Crystal; Space group; Case; Method; Remark; Result
Be3ZnO4; I-42m; (100) surface, 10.0 Å film; HSE; -; computed VBM–CBM gap 1.92 eV
ZB InAs; -; substitutional Pt on the In site, 1 out of 16; r²SCAN+D3(BJ); -; substitution energy 1.93 eV
LaY5AsP5; P1; -; r²SCAN; -; E_form -1.86 eV per atom
Pt3SnZrSe10; P3m1, No. 156; neutral Se vacancy defect (site 5 of 10), 45-atom cell, μ_i = μ_i(pure element); SevenNet-l3i5 (machine-learned potential); doubtful: it includes the strain energy of another functional's geometry; formation energy 0.82 eV
PtSSe; P-3m1, No. 164; 2D sheet, 2-layer slab; BEEF-vdW; doubtful; CBM depth below vacuum 5.80 eV
Pd2NiTe2; Ibam; (010) surface, 16.9 Å film; r²SCAN+rVV10; -; surface energy 0.43 J m-2
(11-20)-oriented BiSnTi4N2 surface; P-6m2, No. 187; thickness t = 4.8 Å; HSE; doubtful: the k-mesh, or the interpolation on it, may be too coarse; vacuum work function 3.77 eV
RhIrY2; P4/mmm, No. 123; substitutional Pt on the Rh site, 1 out of 8; r²SCAN; -; substitution energy -0.78 eV